Compound; Symmetry; Case; Method; Remark; Result
AlTaO4 (aluminum tantalate); Pbcn; (010) slab, outermost layer 2 O, subsurface Al, from the bulk band edges; HSE06 hybrid DFT; -; ionization energy 7.93 eV
half-Heusler titanium nickel tin(100); -; outermost layer TiSn, subsurface Ni, from the bulk band edges; r2SCAN meta-GGA; -; ionization energy 4.58 eV
Ag2VO2(AsO4); P-1; Mo_As defect, at the chemical potential limit most favorable to the defect; r2SCAN with HSE06 band edges; -; "formation energy (charge +1, Fermi level at VBM) -0.87 eV; formation energy (charge 0, Fermi level at VBM) 1.45 eV; formation energy (charge -1, Fermi level at VBM) 4.09 eV"
InBr3 (indium(III) bromide); R-3; -; r2SCAN+rVV10 with HSE06 band edges; only lower bounds; "p-type pinning level above the valence band edge 0.43 eV; n-type doping limit below the CBM -0.20 eV"